Relaxed structures from a DFT study of Be on Si's site at the Si core of the basal 30° Shockley partial in SiC (P63mc)

They can include metastable forms and reference structures, such as a clean host or a free molecule. Learned potentials proposed many of the starting structures, and made any amorphous part.

The defect in the dipole's cell (BeC448Si447), relaxed in r2SCAN:
896
Lattice="19.1785 -20.1684 -0.681 18.2296 20.1684 0.7312 0 0 12.3107" pbc="T T T"
C 20.726 -0.31 0.029
Si 11.87 0.265 0.05
Si 17.151 0.311 0.04
Si 20.828 -2.198 0.144
C 15.4 -0.33 0.093
C 17.268 -17.957 0.182
Si 20.833 -17.333 0.188
C 20.886 -15.442 0.243
C 20.901 -5.351 0.248
Si 19.109 -4.727 0.234
C 19.06 -2.832 0.166
C 24.456 -2.79 0.2
Si 15.495 -2.219 0.198
Si 26.244 -2.096 0.222
C 15.552 -15.434 0.277
Si 19.113 -14.809 0.253
C 19.141 -12.913 0.287
C 24.502 -12.927 0.312
Si 15.585 -12.288 0.321
Si 20.925 -12.29 0.289
C 15.593 -10.404 0.324
C 20.933 -10.398 0.302
Si 17.369 -9.772 0.301
Si 22.715 -9.762 0.323
C 17.363 -7.879 0.286
C 22.707 -7.861 0.319
Si 15.583 -7.261 0.3
Si 20.92 -7.243 0.286
C 15.564 -5.375 0.275
Si 13.783 -4.756 0.314
Si 24.482 -4.687 0.284
C 13.745 -2.863 0.279
Si 10.25 -2.318 0.338
C 13.806 -12.904 0.361
C 10.257 -10.393 0.428
C 26.288 -10.404 0.383
Si 12.036 -9.776 0.375
Si 28.071 -9.769 0.449
C 12.033 -7.893 0.357
Si 10.253 -7.286 0.418
Si 26.285 -7.213 0.391
C 10.25 -5.414 0.422
C 26.282 -5.303 0.361
C 28.067 -7.857 0.473
Si 8.479 -4.785 0.495
Si 29.887 -4.694 0.532
C 8.487 -2.907 0.535
C 31.667 -5.348 0.588
C 29.924 -2.796 0.587
Si 4.997 -2.222 0.647
Si 8.667 0.247 0.591
C 3.218 -2.845 0.661
Si 31.735 -2.186 0.673
C 5.071 -0.328 0.745
C 31.838 -0.291 0.817
Si 3.322 0.312 0.772
Si 35.414 0.321 0.825
Si 30.079 0.362 0.806
C 3.424 2.202 0.868
Si 7.05 2.787 0.936
Si 33.738 2.846 0.948
C 8.848 2.114 0.989
C 30.209 2.243 1.009
C 7.09 4.684 0.994
Si 5.303 5.338 0.961
Si 7.112 7.86 1.039
Si 28.48 2.924 1.098
Si 10.699 5.296 1.122
Si 32.018 5.375 1.061
C 10.691 7.211 1.123
C 28.483 4.797 1.17
Si 26.71 5.413 1.244
C 26.709 7.292 1.237
Si 12.473 7.853 1.206
Si 28.487 7.902 1.173
C 12.464 9.754 1.214
Si 24.926 10.398 1.229
C 24.928 12.28 1.224
Si 12.47 12.925 1.243
C 24.995 2.267 1.332
C 12.499 4.683 1.26
C 23.182 4.756 1.331
Si 16.079 5.35 1.331
Si 21.405 5.375 1.35
C 16.053 7.246 1.285
C 21.384 7.266 1.314
Si 17.829 7.877 1.307
Si 23.154 7.896 1.288
C 17.818 9.766 1.293
C 23.149 9.776 1.268
Si 14.248 10.391 1.26
Si 19.596 10.4 1.293
C 14.251 12.292 1.278
C 19.602 12.293 1.298
Si 17.826 12.916 1.306
Si 23.158 12.908 1.27
C 17.85 14.805 1.334
C 23.173 14.792 1.299
Si 16.077 15.439 1.331
Si 21.408 15.431 1.334
Si 25.109 0.381 1.446
C 14.343 2.189 1.428
C 19.71 2.216 1.439
Si 12.526 2.785 1.357
Si 17.921 2.837 1.435
Si 23.223 2.871 1.384
C 17.868 4.726 1.364
C 16.127 17.334 1.389
Si 17.918 17.964 1.409
Si 19.815 0.321 1.548
C 17.997 19.859 1.487
C 18.066 -0.321 1.584
C 23.375 -0.291 1.56
Si 14.456 0.298 1.606
C 19.929 -17.959 1.712
Si 18.165 -17.328 1.729
C 16.398 -2.846 1.737
C 21.74 -2.819 1.705
Si 18.155 -2.21 1.693
Si 23.515 -2.179 1.7
C 12.666 -0.352 1.698
C 18.215 -15.439 1.786
Si 16.446 -14.805 1.816
Si 21.792 -14.815 1.792
C 21.819 -12.916 1.825
Si 18.252 -12.289 1.831
Si 23.606 -12.294 1.848
C 18.26 -10.401 1.839
Si 20.039 -9.767 1.838
C 14.695 -7.881 1.848
C 20.032 -7.871 1.826
Si 18.249 -7.252 1.818
C 18.228 -5.364 1.784
C 23.585 -5.333 1.823
Si 16.444 -4.739 1.796
Si 21.787 -4.716 1.781
C 27.194 -2.737 1.835
Si 12.83 -2.234 1.81
C 16.471 -12.912 1.85
Si 12.923 -12.277 1.911
C 12.927 -10.399 1.905
C 23.61 -10.397 1.868
Si 14.702 -9.772 1.866
Si 25.394 -9.761 1.913
C 25.388 -7.85 1.92
Si 12.914 -7.267 1.884
Si 23.599 -7.23 1.862
C 12.895 -5.38 1.869
Si 11.114 -4.759 1.944
Si 27.185 -4.663 1.906
Si 9.364 -9.775 1.975
C 9.362 -7.899 1.962
Si 7.589 -7.277 2.022
Si 28.964 -7.225 2.029
C 7.598 -5.401 2.045
C 28.971 -5.319 2.044
C 11.069 -2.832 1.952
Si 5.838 -4.75 2.104
Si 32.576 -4.719 2.148
Si 7.665 -2.26 2.116
Si 29.016 -2.172 2.113
C 5.875 -2.856 2.161
C 32.623 -2.822 2.21
Si 2.345 -2.209 2.21
C 7.826 -0.368 2.194
Si 34.423 -2.2 2.253
C 2.416 -0.314 2.288
C 34.505 -0.304 2.349
Si 0.663 0.319 2.307
Si 6.024 0.287 2.274
C 29.155 -0.27 2.352
Si 32.742 0.333 2.368
C 6.125 2.174 2.442
Si 4.343 2.819 2.425
C 32.842 2.22 2.482
Si 31.092 2.864 2.542
C 4.394 4.713 2.484
Si 9.782 2.726 2.62
C 9.792 4.645 2.625
C 31.125 4.75 2.606
Si 8.001 5.309 2.558
C 8.008 7.221 2.583
Si 27.585 0.536 2.671
C 27.591 2.333 2.698
Si 29.367 5.41 2.686
C 29.375 7.289 2.702
Si 9.793 7.849 2.652
C 9.787 9.754 2.678
Si 11.569 10.392 2.743
Si 25.822 2.925 2.841
C 25.825 4.791 2.809
Si 13.397 5.329 2.801
C 13.376 7.231 2.76
C 24.043 7.282 2.826
Si 15.155 7.866 2.812
Si 20.494 7.886 2.85
Si 25.818 7.902 2.78
C 15.143 9.76 2.806
C 20.485 9.771 2.831
C 25.815 9.776 2.76
Si 16.925 10.395 2.829
Si 22.262 10.403 2.811
C 11.568 12.301 2.768
C 16.93 12.292 2.84
C 22.267 12.291 2.811
Si 15.15 12.917 2.826
Si 20.494 12.915 2.838
C 11.609 2.135 2.899
C 22.357 2.232 2.945
C 15.193 4.713 2.871
C 20.528 4.737 2.902
Si 18.746 5.362 2.896
Si 24.051 5.399 2.853
C 18.721 7.256 2.853
C 15.173 14.809 2.854
C 20.515 14.802 2.867
Si 18.747 15.436 2.882
C 18.792 17.33 2.938
C 17.041 2.206 2.984
Si 15.242 2.824 2.956
Si 20.578 2.849 2.964
C 15.408 -0.334 3.138
C 20.707 -0.311 3.107
C 26.034 -0.268 3.078
Si 17.155 0.31 3.097
Si 22.453 0.338 3.066
C 19.055 -2.833 3.246
Si 20.82 -2.199 3.223
C 17.266 -17.956 3.257
Si 20.835 -17.333 3.264
C 20.887 -15.442 3.321
Si 19.113 -14.809 3.33
C 15.565 -5.376 3.349
C 20.898 -5.353 3.326
Si 19.107 -4.729 3.313
C 13.745 -2.867 3.335
C 24.444 -2.794 3.279
Si 15.495 -2.223 3.263
Si 26.23 -2.155 3.311
Si 11.795 0.254 3.298
C 15.552 -15.433 3.353
C 13.806 -12.904 3.438
C 19.141 -12.913 3.364
C 24.5 -12.924 3.389
Si 15.585 -12.288 3.397
Si 20.926 -12.29 3.366
C 15.593 -10.403 3.398
C 20.932 -10.398 3.379
Si 17.37 -9.772 3.378
Si 22.714 -9.764 3.401
C 12.034 -7.893 3.434
C 17.363 -7.879 3.362
C 22.707 -7.863 3.397
Si 15.584 -7.261 3.377
Si 20.919 -7.244 3.364
C 26.28 -5.305 3.44
Si 13.785 -4.758 3.386
Si 24.476 -4.697 3.363
C 10.257 -10.391 3.505
C 26.288 -10.404 3.461
Si 12.037 -9.775 3.451
Si 28.071 -9.769 3.526
Si 10.253 -7.287 3.486
Si 26.284 -7.216 3.47
C 10.248 -5.416 3.493
C 28.067 -7.857 3.551
Si 8.476 -4.791 3.584
Si 29.886 -4.695 3.613
C 8.475 -2.917 3.645
Si 10.23 -2.317 3.599
C 31.666 -5.345 3.665
C 3.218 -2.844 3.732
C 29.919 -2.787 3.669
Si 4.998 -2.222 3.716
Si 31.735 -2.189 3.752
C 5.081 -0.327 3.789
Si 3.327 0.312 3.829
Si 8.594 0.262 3.84
C 31.826 -0.291 3.893
Si 35.414 0.322 3.898
C 3.426 2.202 3.943
Si 30.083 0.373 3.969
Si 7.036 2.802 4.021
Si 33.737 2.847 4.023
Si 5.299 5.342 4.04
C 8.812 2.138 4.085
C 30.195 2.249 4.088
C 7.082 4.694 4.073
Si 32.018 5.376 4.138
Si 7.111 7.859 4.117
C 10.22 -0.507 4.161
Si 28.471 2.936 4.233
C 28.479 4.799 4.239
Si 10.701 5.296 4.196
C 10.691 7.211 4.199
Si 28.487 7.905 4.249
C 12.505 4.688 4.331
Si 26.707 5.418 4.326
C 26.709 7.295 4.314
Si 12.474 7.852 4.283
C 12.465 9.753 4.292
C 23.149 9.777 4.345
Si 14.248 10.391 4.338
Si 24.926 10.4 4.306
C 24.929 12.281 4.3
Si 12.469 12.925 4.32
Si 23.158 12.909 4.345
C 24.988 2.26 4.412
Si 12.54 2.795 4.428
C 17.866 4.725 4.443
C 23.18 4.756 4.41
Si 16.077 5.348 4.41
Si 21.403 5.375 4.428
C 16.052 7.245 4.363
C 21.384 7.266 4.391
Si 17.828 7.876 4.385
Si 23.154 7.898 4.366
C 17.817 9.766 4.37
Si 19.596 10.4 4.371
C 14.251 12.293 4.356
C 19.602 12.293 4.377
Si 17.826 12.916 4.383
C 17.85 14.805 4.412
C 23.173 14.792 4.372
Si 16.078 15.439 4.408
Si 21.409 15.431 4.409
C 14.36 2.191 4.5
C 19.707 2.215 4.52
Si 17.918 2.835 4.514
Si 23.215 2.869 4.465
C 16.127 17.335 4.464
Si 17.918 17.964 4.485
C 23.35 -0.293 4.618
Si 19.803 0.32 4.629
Si 25.079 0.371 4.56
C 17.995 19.859 4.563
C 18.047 -0.32 4.665
Si 14.541 0.297 4.669
C 19.931 -17.96 4.789
Si 18.166 -17.329 4.805
C 16.386 -2.842 4.816
C 21.733 -2.822 4.781
Si 18.147 -2.209 4.771
Si 23.502 -2.18 4.78
C 12.851 -0.367 4.755
C 18.215 -15.439 4.863
Si 16.446 -14.805 4.893
Si 21.789 -14.812 4.871
C 16.47 -12.911 4.928
C 21.817 -12.914 4.903
Si 18.252 -12.289 4.909
Si 23.606 -12.294 4.927
C 18.26 -10.401 4.916
C 23.61 -10.397 4.947
Si 14.707 -9.777 4.944
Si 20.039 -9.768 4.916
C 14.706 -7.894 4.925
C 20.031 -7.871 4.904
Si 18.247 -7.252 4.896
Si 23.598 -7.233 4.94
C 12.929 -5.419 4.946
C 18.224 -5.364 4.862
C 23.582 -5.338 4.901
Si 16.438 -4.738 4.874
Si 21.784 -4.718 4.859
C 27.191 -2.739 4.913
Si 12.876 -2.261 4.884
Si 12.924 -12.275 4.987
C 12.928 -10.397 4.983
Si 25.394 -9.762 4.991
C 9.365 -7.892 5.041
C 25.388 -7.85 4.999
Si 12.931 -7.286 4.962
Si 11.155 -4.838 5.019
Si 27.186 -4.666 4.988
C 11.169 -3.009 5.021
Si 9.366 -9.772 5.053
Si 7.588 -7.278 5.102
Si 28.965 -7.226 5.107
C 7.59 -5.406 5.125
C 28.972 -5.319 5.122
Si 5.828 -4.756 5.182
Si 32.578 -4.721 5.226
C 5.843 -2.87 5.24
Si 7.602 -2.252 5.198
Si 29.015 -2.151 5.21
C 32.628 -2.823 5.283
Si 2.352 -2.209 5.287
Si 34.427 -2.2 5.327
C 7.614 -0.358 5.294
C 2.434 -0.313 5.363
C 34.512 -0.305 5.418
Si 0.671 0.318 5.383
Si 5.928 0.303 5.365
Si 32.758 0.335 5.445
C 29.145 -0.256 5.476
C 6.1 2.188 5.522
Si 4.332 2.831 5.505
C 32.842 2.222 5.555
Si 31.094 2.868 5.628
C 4.388 4.72 5.562
Si 8.003 5.309 5.635
Si 9.801 2.739 5.687
C 9.798 4.652 5.702
C 31.125 4.753 5.682
C 8.008 7.221 5.661
Si 9.793 7.848 5.729
C 27.586 2.375 5.779
Si 29.37 5.419 5.762
C 13.375 7.229 5.839
C 29.376 7.294 5.776
C 9.787 9.754 5.755
C 25.816 9.779 5.838
Si 11.569 10.392 5.821
C 11.569 12.301 5.845
C 10.246 -0.515 5.901
Si 25.832 2.932 5.918
C 25.82 4.799 5.886
Si 13.395 5.325 5.882
Si 24.049 5.402 5.933
C 18.722 7.256 5.931
C 24.042 7.285 5.904
Si 15.154 7.865 5.89
Si 20.494 7.885 5.928
Si 25.818 7.905 5.859
C 15.143 9.759 5.883
C 20.486 9.771 5.909
Si 16.925 10.395 5.906
Si 22.262 10.403 5.889
C 16.93 12.292 5.917
C 22.268 12.292 5.889
Si 15.151 12.916 5.904
Si 20.495 12.916 5.915
C 15.175 14.809 5.932
C 20.516 14.803 5.944
C 11.64 2.154 5.958
C 22.36 2.23 6.027
Si 15.239 2.822 6.037
Si 20.579 2.848 6.044
C 15.192 4.712 5.952
C 20.529 4.736 5.98
Si 18.747 5.361 5.974
Si 18.748 15.437 5.96
C 18.795 17.332 6.014
C 25.943 -0.287 6.086
Si 22.455 0.335 6.145
Si 27.582 0.557 6.149
C 17.039 2.206 6.067
C 15.401 -0.33 6.25
C 20.71 -0.313 6.185
Si 11.871 0.264 6.205
Si 17.152 0.311 6.197
C 17.267 -17.956 6.333
Si 20.833 -17.333 6.343
C 19.054 -2.834 6.322
Si 20.819 -2.201 6.301
C 15.551 -15.433 6.43
C 20.886 -15.442 6.399
Si 19.112 -14.809 6.408
C 19.14 -12.913 6.442
Si 20.925 -12.29 6.444
C 17.363 -7.879 6.442
Si 20.919 -7.245 6.442
C 15.564 -5.375 6.43
C 20.898 -5.354 6.404
Si 19.107 -4.729 6.39
Si 24.472 -4.699 6.441
C 13.745 -2.863 6.434
C 24.431 -2.803 6.354
Si 15.495 -2.219 6.354
Si 26.207 -2.144 6.374
C 13.805 -12.902 6.515
C 24.502 -12.927 6.467
Si 15.585 -12.288 6.476
C 15.593 -10.403 6.479
C 20.932 -10.398 6.458
C 26.288 -10.404 6.539
Si 12.037 -9.775 6.531
Si 17.37 -9.772 6.457
Si 22.714 -9.763 6.479
C 12.034 -7.893 6.512
C 22.706 -7.862 6.476
Si 15.583 -7.261 6.456
Si 26.284 -7.214 6.549
C 26.279 -5.303 6.519
Si 13.784 -4.756 6.469
Si 10.251 -2.318 6.493
C 10.258 -10.392 6.582
Si 28.071 -9.769 6.604
C 28.067 -7.856 6.629
Si 10.253 -7.286 6.573
C 10.25 -5.414 6.578
C 31.671 -5.348 6.743
Si 8.479 -4.785 6.651
Si 29.892 -4.698 6.691
C 8.487 -2.907 6.69
C 29.935 -2.798 6.741
Si 8.667 0.247 6.746
C 3.217 -2.844 6.816
Si 4.996 -2.222 6.803
Si 31.75 -2.19 6.829
C 5.071 -0.328 6.9
Si 3.322 0.312 6.927
C 31.876 -0.295 6.966
Si 35.415 0.322 6.975
Si 30.143 0.35 7.041
C 3.423 2.202 7.023
C 8.848 2.114 7.144
Si 7.05 2.787 7.091
Si 33.738 2.847 7.102
C 7.09 4.684 7.149
Si 5.303 5.338 7.116
C 30.202 2.246 7.165
Si 32.017 5.376 7.218
Si 7.112 7.86 7.195
Si 28.481 2.973 7.302
C 28.49 4.828 7.317
Si 10.699 5.296 7.277
C 10.691 7.211 7.278
Si 28.488 7.903 7.329
C 12.499 4.683 7.416
Si 26.71 5.421 7.404
C 16.053 7.246 7.441
C 26.708 7.298 7.391
Si 12.473 7.853 7.361
Si 23.154 7.897 7.445
C 12.465 9.754 7.369
C 17.818 9.766 7.448
C 23.149 9.777 7.424
Si 14.248 10.39 7.415
Si 19.596 10.4 7.449
Si 24.927 10.399 7.385
C 14.252 12.292 7.433
C 24.928 12.28 7.379
Si 12.471 12.924 7.399
Si 23.158 12.909 7.425
C 25.002 2.252 7.49
Si 12.526 2.785 7.512
Si 23.227 2.865 7.546
C 17.868 4.726 7.52
C 23.184 4.753 7.488
Si 16.079 5.349 7.487
Si 21.406 5.373 7.507
C 21.385 7.265 7.469
Si 17.829 7.876 7.462
C 19.602 12.293 7.454
Si 17.826 12.916 7.461
C 17.85 14.806 7.489
C 23.173 14.792 7.454
Si 16.078 15.439 7.486
Si 21.408 15.431 7.489
C 16.127 17.335 7.541
Si 25.081 0.354 7.639
C 14.344 2.189 7.583
C 19.711 2.215 7.598
Si 17.922 2.837 7.592
Si 17.918 17.964 7.562
C 17.997 19.859 7.637
C 18.068 -0.321 7.744
C 23.352 -0.298 7.711
Si 19.817 0.321 7.711
Si 14.457 0.298 7.762
C 19.928 -17.96 7.867
Si 18.164 -17.329 7.884
C 18.214 -15.44 7.941
Si 21.792 -14.816 7.948
C 18.228 -5.364 7.941
Si 21.784 -4.718 7.938
C 16.398 -2.846 7.893
C 21.733 -2.823 7.861
Si 18.155 -2.21 7.851
Si 23.505 -2.184 7.863
C 12.666 -0.352 7.853
Si 16.445 -14.805 7.972
C 16.47 -12.913 8.006
C 21.818 -12.916 7.981
Si 18.251 -12.29 7.986
Si 23.606 -12.294 8.004
C 18.26 -10.401 7.994
C 23.61 -10.397 8.024
Si 14.703 -9.771 8.021
Si 20.039 -9.768 7.994
C 14.695 -7.88 8.003
C 20.032 -7.871 7.983
Si 12.914 -7.267 8.04
Si 18.249 -7.252 7.975
Si 23.598 -7.231 8.02
C 12.895 -5.38 8.024
C 23.583 -5.336 7.981
Si 16.444 -4.739 7.952
C 27.207 -2.721 7.98
Si 12.831 -2.234 7.966
Si 12.923 -12.275 8.067
C 12.928 -10.398 8.061
Si 9.365 -9.776 8.131
Si 25.394 -9.761 8.069
C 9.362 -7.9 8.118
C 25.388 -7.849 8.077
Si 11.114 -4.759 8.1
Si 27.191 -4.656 8.063
C 11.069 -2.832 8.107
Si 7.589 -7.277 8.178
Si 28.965 -7.224 8.185
C 7.598 -5.401 8.2
C 28.975 -5.319 8.199
Si 5.838 -4.75 8.259
Si 32.579 -4.721 8.306
C 5.875 -2.856 8.316
Si 7.665 -2.259 8.271
Si 29.055 -2.159 8.288
C 7.826 -0.368 8.35
C 32.63 -2.824 8.366
Si 2.344 -2.209 8.365
Si 34.428 -2.2 8.408
C 2.415 -0.314 8.442
Si 6.024 0.287 8.43
C 34.523 -0.305 8.502
Si 0.661 0.318 8.462
Si 32.767 0.331 8.535
Si 27.65 0.55 8.523
C 29.288 -0.294 8.576
C 6.124 2.174 8.597
C 32.847 2.221 8.634
Si 4.342 2.819 8.58
C 4.394 4.713 8.639
Si 31.095 2.864 8.711
Si 8.001 5.309 8.713
C 8.008 7.221 8.739
Si 9.782 2.726 8.775
C 9.792 4.645 8.78
C 31.127 4.753 8.76
Si 9.793 7.849 8.807
C 9.787 9.755 8.833
C 27.629 2.369 8.864
Si 29.37 5.417 8.851
C 13.376 7.231 8.916
C 29.377 7.295 8.859
Si 25.819 7.902 8.938
C 25.816 9.777 8.916
Si 11.569 10.392 8.899
C 11.569 12.3 8.923
Si 25.861 2.917 8.999
C 15.193 4.713 9.027
C 25.831 4.79 8.961
Si 13.397 5.329 8.957
Si 24.058 5.396 9.01
C 18.722 7.255 9.009
C 24.044 7.282 8.981
Si 15.155 7.866 8.967
Si 20.495 7.885 9.006
C 15.144 9.759 8.961
C 20.486 9.771 8.987
Si 16.925 10.395 8.984
Si 22.262 10.402 8.967
C 16.931 12.292 8.995
C 22.267 12.291 8.967
Si 15.151 12.916 8.982
Si 20.494 12.915 8.993
C 15.176 14.809 9.01
C 20.514 14.802 9.022
Si 18.746 15.436 9.038
C 11.609 2.135 9.054
C 17.041 2.206 9.14
C 22.366 2.229 9.106
Si 15.242 2.824 9.111
Si 20.585 2.847 9.122
C 20.531 4.735 9.058
Si 18.748 5.36 9.052
C 18.791 17.331 9.093
C 26.079 -0.244 9.192
Si 22.475 0.337 9.238
C 15.409 -0.334 9.294
C 20.721 -0.31 9.272
Si 17.156 0.31 9.255
C 17.268 -17.957 9.413
Si 20.834 -17.334 9.419
C 19.057 -2.832 9.403
C 24.455 -2.787 9.429
Si 15.496 -2.222 9.419
Si 20.825 -2.198 9.383
C 15.552 -15.434 9.51
C 20.887 -15.443 9.476
Si 19.112 -14.81 9.486
C 19.141 -12.914 9.52
C 24.5 -12.924 9.545
Si 20.925 -12.29 9.521
C 20.932 -10.398 9.535
Si 17.37 -9.772 9.534
C 17.363 -7.879 9.518
Si 15.584 -7.261 9.533
Si 20.92 -7.243 9.521
C 15.565 -5.376 9.505
C 20.899 -5.352 9.484
Si 13.785 -4.758 9.542
Si 19.108 -4.728 9.469
Si 24.482 -4.689 9.517
C 13.746 -2.867 9.491
Si 26.246 -2.12 9.457
Si 11.794 0.254 9.454
C 13.806 -12.903 9.594
Si 15.585 -12.288 9.553
C 15.593 -10.404 9.554
C 26.288 -10.405 9.617
Si 12.037 -9.776 9.607
Si 22.714 -9.763 9.557
C 12.034 -7.893 9.59
C 22.707 -7.862 9.554
Si 10.253 -7.288 9.642
Si 26.286 -7.211 9.625
C 10.248 -5.417 9.648
C 26.284 -5.3 9.594
C 10.257 -10.392 9.662
Si 28.071 -9.768 9.682
C 28.067 -7.856 9.706
Si 8.476 -4.791 9.74
C 31.671 -5.351 9.822
Si 29.892 -4.697 9.773
C 8.475 -2.917 9.801
C 29.935 -2.807 9.832
Si 10.23 -2.317 9.754
C 3.218 -2.844 9.888
Si 4.998 -2.222 9.872
Si 31.745 -2.184 9.912
C 5.08 -0.327 9.944
Si 3.326 0.311 9.984
Si 8.594 0.262 9.996
C 31.876 -0.293 10.055
Si 30.117 0.348 10.14
Si 35.417 0.321 10.059
C 3.426 2.201 10.098
C 8.812 2.138 10.24
C 30.218 2.243 10.246
Si 7.036 2.802 10.176
Si 33.739 2.845 10.181
C 7.082 4.694 10.228
Si 5.299 5.342 10.195
C 10.219 -0.507 10.316
Si 32.017 5.375 10.295
Si 7.111 7.859 10.272
Si 28.48 2.912 10.408
C 28.489 4.799 10.397
Si 10.701 5.296 10.352
C 10.691 7.211 10.355
Si 12.474 7.852 10.438
Si 28.487 7.902 10.408
C 12.465 9.753 10.447
C 12.505 4.688 10.487
Si 26.717 5.41 10.483
C 16.053 7.245 10.518
C 21.385 7.265 10.547
C 26.71 7.292 10.469
Si 17.828 7.876 10.54
Si 23.155 7.896 10.522
C 17.818 9.765 10.526
C 23.15 9.776 10.501
Si 14.248 10.39 10.493
Si 19.596 10.399 10.526
Si 24.927 10.399 10.462
C 14.252 12.291 10.511
C 19.602 12.293 10.532
C 24.929 12.281 10.456
Si 12.471 12.924 10.476
Si 17.826 12.916 10.539
Si 23.158 12.909 10.501
C 23.173 14.792 10.527
C 25.012 2.265 10.566
Si 12.539 2.795 10.584
Si 23.239 2.865 10.621
C 17.867 4.725 10.598
C 23.186 4.753 10.565
Si 16.078 5.348 10.565
Si 21.409 5.373 10.583
C 17.85 14.805 10.568
Si 16.078 15.439 10.564
Si 21.408 15.431 10.564
C 16.127 17.335 10.622
Si 17.918 17.964 10.642
Si 25.187 0.383 10.742
C 14.36 2.191 10.655
C 19.709 2.215 10.675
Si 17.92 2.835 10.67
C 17.998 19.859 10.721
C 18.051 -0.319 10.823
C 23.415 -0.285 10.788
Si 14.54 0.297 10.824
Si 19.81 0.32 10.788
C 19.932 -17.961 10.945
C 21.747 -2.816 10.937
Si 18.149 -2.208 10.928
Si 23.526 -2.172 10.939
C 12.85 -0.367 10.91
Si 18.166 -17.33 10.962
C 18.215 -15.44 11.019
Si 16.446 -14.805 11.049
Si 21.789 -14.812 11.026
C 18.225 -5.363 11.018
Si 16.439 -4.737 11.03
Si 21.791 -4.713 11.014
C 16.388 -2.842 10.972
Si 12.876 -2.261 11.039
C 16.47 -12.912 11.084
C 21.817 -12.914 11.059
Si 12.922 -12.278 11.145
Si 18.251 -12.29 11.064
Si 23.606 -12.294 11.082
C 12.928 -10.399 11.139
C 18.26 -10.401 11.072
C 23.61 -10.397 11.102
Si 14.707 -9.778 11.099
Si 20.039 -9.768 11.071
Si 25.394 -9.76 11.146
C 14.706 -7.894 11.081
C 20.031 -7.871 11.06
Si 12.931 -7.287 11.117
Si 18.247 -7.252 11.052
Si 23.6 -7.228 11.096
C 12.929 -5.419 11.102
C 23.587 -5.332 11.056
Si 27.188 -4.65 11.142
C 27.2 -2.728 11.063
Si 9.366 -9.772 11.209
C 9.365 -7.892 11.196
C 25.389 -7.849 11.153
Si 11.155 -4.838 11.174
C 11.169 -3.009 11.177
Si 7.588 -7.279 11.257
Si 28.964 -7.224 11.263
C 7.59 -5.406 11.28
C 28.971 -5.322 11.278
Si 5.828 -4.756 11.337
Si 32.578 -4.721 11.383
C 5.842 -2.87 11.395
C 32.628 -2.826 11.446
Si 7.602 -2.252 11.353
Si 2.352 -2.209 11.443
Si 29.022 -2.111 11.353
C 7.614 -0.358 11.449
Si 34.426 -2.201 11.488
C 2.435 -0.313 11.519
Si 0.671 0.317 11.54
Si 5.927 0.303 11.521
C 29.168 -0.258 11.592
C 34.519 -0.306 11.586
Si 32.761 0.329 11.608
C 6.1 2.188 11.677
C 32.85 2.22 11.716
Si 4.332 2.831 11.66
C 4.388 4.72 11.717
Si 9.8 2.74 11.842
Si 31.1 2.865 11.778
C 31.127 4.752 11.84
Si 8.003 5.309 11.79
C 8.009 7.221 11.816
Be 27.634 0.564 11.91
C 27.61 2.323 11.934
C 9.798 4.652 11.857
Si 29.367 5.409 11.92
C 29.376 7.289 11.937
Si 9.793 7.848 11.885
C 9.787 9.754 11.911
C 25.826 4.791 12.041
Si 13.395 5.325 12.038
C 13.375 7.229 11.995
Si 15.154 7.865 12.045
Si 25.819 7.901 12.013
C 15.143 9.759 12.039
C 25.817 9.777 11.993
Si 11.569 10.393 11.976
Si 22.262 10.403 12.044
C 11.568 12.3 12.001
C 22.268 12.292 12.044
C 10.245 -0.515 12.056
C 11.639 2.154 12.114
Si 25.882 2.909 12.069
C 15.191 4.713 12.107
C 20.531 4.736 12.134
Si 18.749 5.361 12.128
Si 24.058 5.397 12.086
C 18.722 7.255 12.086
C 24.043 7.283 12.059
Si 20.495 7.885 12.083
C 20.486 9.771 12.064
Si 16.925 10.394 12.062
C 16.93 12.291 12.073
Si 15.151 12.916 12.059
Si 20.495 12.916 12.071
C 15.175 14.808 12.088
C 20.516 14.803 12.1
Si 18.748 15.437 12.116
C 17.039 2.206 12.221
C 22.366 2.23 12.178
Si 15.238 2.823 12.191
Si 20.584 2.847 12.197
C 18.795 17.331 12.171
C 26.09 -0.236 12.329
Si 22.481 0.337 12.298
